We ran PBEsol on SrPb₅Se₆ in C2/m (remark: doubtful) and found that its static dielectric constant is 79.
We ran r2SCAN+D3(BJ)-ATM on RbClF₆ in R3̄m (keeping the RbBrF₆ lattice) and found that its static dielectric constant is 10.
When CsRbLa₂O₄ in P6̄m2 ((0001)-plane biaxial strain: +1.5%) is calculated with r2SCAN+D3(BJ), the static dielectric constant is 20.
In the lab, unstrained MgTe (β, wurtzite, P63mc) shows a static permittivity of 6.1. We ran r2SCAN on zincblende magnesium telluride ([001]–[110] shear strain: +6.75%) and found that its static dielectric constant is 7.
When GaAl₂BP₄ in R3m (ε_biax = +2.4% in the (0001) plane, all other strains zero) is calculated with r2SCAN (remark: doubtful), the static dielectric constant is 11.
We ran LDA on MgCd₃SeTeS₂ in Amm2 (remark: doubtful) and found that its static dielectric constant is 10.
We ran r2SCAN on strontium monoaluminate in C2 ((010)-plane biaxial strain: +0.75%) and found that its static dielectric constant is 11.
When MgCdZn₃S₅ in R3m is calculated with PBEsol, the static dielectric constant is 9.
We ran r2SCAN on KAgF₆ in R3̄m (under 3 GPa) and found that its static dielectric constant is 5.
In the lab, unstrained SiC (hexagonal, P63mc) shows a static permittivity of 10 (300 K). We ran PBEsol on wurtzite carborundum ((112̄0)-plane biaxial strain: +0.8%) and found that its static dielectric constant is 11.
We ran PBEsol on ZnIn₂SnO₆ in R3 (under uniaxial strain of -2.4% in the [0001] direction) (remark: doubtful) and found that its static dielectric constant is 14.
When InAl5P6 in R3 is calculated with PBEsol, the static dielectric constant is 11.
We ran r2SCAN+D3(BJ) on boron trisulfide in Cmc2₁ (under uniaxial strain of -0.5% in the [100] direction) and found that its static dielectric constant is 8.
We ran r2SCAN on LaYV₂O₈ in I4̄m2 and found that its static dielectric constant is 12.
When CaCdSn₂P₄ in I4̄ is calculated with r2SCAN (remark: doubtful), the static dielectric constant is 12.
When BaSb₂B₂O₇ in R32 is calculated with r2SCAN, the static dielectric constant is 14.
When LiNbO2 in P63/mmc (+2% biaxial strain in the (10-10) plane) is calculated with SOGGA, the static dielectric constant is 16.
We ran r2SCAN on ordered Ba₂Se₀.₅S₂.₅ in Cm and found that its static dielectric constant is 18.
We ran PBEsol on CsKS in R3̄m and found that its static dielectric constant is 7.
We ran PBEsol on calcium trisulfide in P4̄2₁m and found that its static dielectric constant is 20.
We ran r2SCAN on CdMgZnSSe₂ in Cc (under uniaxial strain of -0.75% in the [010] direction) and found that its static dielectric constant is 8.
When Cs₂ThPbSeS₃ in Pm is calculated with r2SCAN, the static dielectric constant is 20.
When CsK2InCl6 in R3 (-1% biaxial strain in the (0001) plane) is calculated with PBEsol, the static dielectric constant is 6.
We ran PBEsol on Cs₂YLuS₄ in P3̄m1 (keeping the Cs₂LaLuS₄ lattice) and found that its static dielectric constant is 14.